Crystal	Symmetry	Case	Method	Remark	Surface energy γ [J m⁻²]
WNi3Zn2	P4/mmm	(110) surface, 7.5 Å film	MACE-MPA-0 (machine-learned potential)	-	1.93
BaYPd2Ga2	P-3m1, No. 164	(11-20) surface plane, 6.8 Å thick layer	PBEsol	-	1.09
Cu2NiO3	Pmmn	(010) surface, 4.7 Å film	r2SCAN	not the ground state; doubtful: it includes the strain energy of another functional's geometry	1.22
CsRbBr2F2	I4mm	(100) surface, 6.2 Å film	HSE06	-	0.26
Ti2NbIn	P4/mmm, No. 123	(110) surface plane, 9.4 Å thick layer	HSE06	doubtful: it includes the strain energy of another functional's geometry	1.93
Pd4Au3	Immm, No. 71	(010) surface plane, 3.9 Å thick layer	r2SCAN	-	1.55
Au3Sb2	R-3m, No. 166	(11-20) surface plane, 4.0 Å thick layer	vdW-DF3-opt1	doubtful: it includes the strain energy of another functional's geometry	0.86
SrRuRhSi2	I-4m2, No. 119	(100) surface plane, 6.2 Å thick layer	LDA	doubtful: it includes the strain energy of another functional's geometry	2.05
HfNbAu	P4/nmm, No. 129	(100) surface plane, 3.4 Å thick layer	SevenNet-0 (machine-learned potential)	-	1.81
ZrTiTe3	P2_1/m, No. 11	(010) surface plane, 5.7 Å thick layer	LDA	doubtful: it includes the strain energy of another functional's geometry	0.81
wurtzite indium(III) nitride	P6_3mc, No. 186	(10-10) surface plane, 9.2 Å thick layer	PBEsol	-	1.34
Sr2SbSnP	P21/m	(010) surface, 13.2 Å film	r2SCAN+SOC	doubtful: it includes the strain energy of another functional's geometry	0.62
Ca2ScO3	Immm, No. 71	(001) surface plane, 19.7 Å thick layer	r2SCAN	-	0.82
ordered GaP0.6As0.4	Cm, No. 8	(010) surface plane, 5.9 Å thick layer	MACE-MPA-0 (machine-learned potential)	-	0.67
ordered Mg0.5Zn0.5Sc	P4mm, No. 99	(110) surface plane, 6.6 Å thick layer	AM05	doubtful: it includes the strain energy of another functional's geometry	1.26
U2O2Te	I4/mmm	(101) surface, 11.1 Å film	PBEsol	-	1.18
Ir3Si	I4/mcm, No. 140	(101) surface plane, 4.4 Å thick layer	r2SCAN+SOC	doubtful: it includes the strain energy of another functional's geometry	2.34
FeCo4Ni7	P-1, No. 2	(001) surface plane, 12.0 Å thick layer	MEAM (force field)	-	1.70
Zr2AuAg	I4/mmm, No. 139	(100) surface plane, 8.5 Å thick layer	r2SCAN	-	1.51
Ca2ZnN2	I4/mmm, No. 139	(100) surface plane, 7.1 Å thick layer	SevenNet-l3i5 (machine-learned potential)	-	0.90
Hf2PdAu3	P4mm, No. 99	(110) surface plane, 9.9 Å thick layer	r2SCAN+rVV10+SOC	doubtful: it includes the strain energy of another functional's geometry	1.81
V6Mo	C2/m	(100) surface, 17.8 Å film	r2SCAN+SOC	-	3.04
Mo3N2	R-3m, No. 166	(10-11) surface plane, 4.9 Å thick layer	HSE12s	doubtful: it includes the strain energy of another functional's geometry	2.67
NaLiBe2As2	P-3m1, No. 164	(11-20) surface plane, 3.8 Å thick layer	LDA	doubtful: it includes the strain energy of another functional's geometry	0.65
LaYBi	P4/nmm, No. 129	(100) surface plane, 6.9 Å thick layer	PET-MAD-S 1.6 (machine-learned potential)	-	0.97
Pt3Cu	R-3m, No. 166	(11-20) surface plane, 8.2 Å thick layer	r2SCAN	-	2.20
Ti4FePd3	P4/mmm, No. 123	(110) surface plane, 10.0 Å thick layer	HSE12s	doubtful: it includes the strain energy of another functional's geometry	1.97
HfZrMoIr	F-43m	(110) surface, 6.9 Å film	HSE06	doubtful: it includes the strain energy of another functional's geometry	2.59
Ti2GeSi3	Pmm2	(110) surface, 9.0 Å film	PBEsol	-	1.60
Mg2Hf2Pt3	R-3m, No. 166	(10-11) surface plane, 7.8 Å thick layer	r2SCAN	-	1.83
Ag2PbBr4	C2/m	(110) surface, 8.5 Å film	HSE06	doubtful: it includes the strain energy of another functional's geometry	0.11
barite-type TlO4Cl	-	(001) surface plane, 3.7 Å thick layer	HSE06	-	0.09